the reaction Mo((CH3)3CN)(N(CH3)2)* → Mo(N(CH3)2)* + (CH3)3CN* on Mo/N-terminated β-Mo2N(001) | harmonic transition-state theory on optB88-vdW//rev-vdW-DF2 (remark: the same calculation in rev-vdW-DF2 missed its lab check on barriers; a much lower path may exist; an earlier saddle may be higher) | log10 of the backward rate constant in s⁻¹ (300 °C, per site at unit coverages): 7.6
the reaction Al(C2H5)(EtCp)* → Al(C2H5)* + (EtCp)* on Al/Co-terminated CoAl(110) | harmonic transition-state theory on RPBE//rev-vdW-DF2 (remark: the saddle has no imaginary mode on a rigid slab) | log10 of the backward rate constant in s⁻¹ (300 °C, per site at unit coverages): 7.1
the reaction Al(CH3)I2* → Al(CH3)I* + I* on Mo(110) | harmonic transition-state theory on rev-vdW-DF2 (remark: this method missed its lab check on barriers; an adsorbate has partly split; a pose with a barely broken bond is lower; the path may not begin at the reactant's pose) | log10 of the backward rate constant in s⁻¹ (300 °C, per site at unit coverages): -17.5
loss of the CH₃C(CH)C(CH₂)CH₃ ligand from adsorbed Ru(CH₃C(CH)C(CH₂)CH₃)(CO)₃, giving Ru(CO)₃* + CH₃C(CH)C(CH₂)CH₃*, on Ru(10-11) | harmonic transition-state theory on rev-vdW-DF2 (remark: this method missed its lab check on barriers; a ligand is bound by another atom than usual) | log10 of the backward rate constant in s⁻¹ (300 °C, per site at unit coverages): 7.7
reaction CN* → C* + N* on Si/Ti-terminated C54-TiSi2(131) (axes a < b < c) | harmonic transition-state theory on RPBE//rev-vdW-DF2 (remark: the surface itself rearranges) | log10 of the backward rate constant in s⁻¹ (300 °C, per site at unit coverages): -3.0
dissociation of MoH₂* into MoH* and H* on Si-terminated hexagonal MoSi₂(10-11) | harmonic transition-state theory on optB88-vdW//rev-vdW-DF2 (remark: the same calculation in rev-vdW-DF2 missed its lab check on barriers; the barrier may be far too high, as the path may not begin at the reactant's lowest pose) | log10 of the backward rate constant in s⁻¹ (300 °C, per site at unit coverages): 9.4
SiH₃CH₂CHCH₂* → SiH₂CH₂CHCH₂* + H* on the Si-terminated CoSi₂(111) surface | harmonic transition-state theory on RPBE//rev-vdW-DF2 | log10 of the backward rate constant in s⁻¹ (300 °C, per site at unit coverages): 0.0 | log10 of the reaction probability per collision from the gas (300 °C): -14.8
reaction Al(CH3CH(CH2)CH3)(Cp)* → Al(CH3CH(CH2)CH3)* + (Cp)* on Al-terminated θ-CuAl2(001) | harmonic transition-state theory on rev-vdW-DF2 (remark: this method missed its lab check on barriers; the path may not begin at the reactant's pose; no saddle was found on the path) | log10 of the backward rate constant in s⁻¹ (300 °C, per site at unit coverages): 10.0
Rh–ring bond cleavage in Rh(cyclo[CCHCHCHCH])(CO)₂* on Rh(111) to give adsorbed Rh(CO)₂ and adsorbed cyclo[CCHCHCHCH] | harmonic transition-state theory on r2SCAN+rVV10//rev-vdW-DF2 (remark: the same calculation in rev-vdW-DF2 missed its lab check on barriers; the saddle has no imaginary mode on a rigid slab; the slab's lower magnetic state isn't used) | log10 of the backward rate constant in s⁻¹ (300 °C, per site at unit coverages): 11.9
the reaction Al(CH3)2* + CuCl* → Al(CH3)2Cl* + Cu* on Cu(111) | harmonic transition-state theory on optB88-vdW//rev-vdW-DF2 (remark: the same calculation in rev-vdW-DF2 missed its lab check on barriers; the path may rise further; only an estimate, as no saddle converged) | log10 of the backward rate constant in s⁻¹ (300 °C, per site at unit coverages): 12.3
reaction H2O* + O* → 2 OH* on Sc/Si-terminated ScSi(010) (axes c < a < b) | harmonic transition-state theory on rev-vdW-DF2 (remark: this method missed its lab check on barriers) | log10 of the backward rate constant in s⁻¹ (300 °C, per site at unit coverages): 3.4
SiCl₃CH₃_ads → CH₃_ads + SiCl₃_ads step on the Ru/Si-terminated surface of CsCl-type RuSi(110) | harmonic transition-state theory on RPBE//rev-vdW-DF2 (remark: DFT didn't follow the whole path; an earlier saddle may be higher; further bonds break past the saddle) | log10 of the backward rate constant in s⁻¹ (300 °C, per site at unit coverages): -1.1 | log10 of the reaction probability per collision from the gas (300 °C): -20.5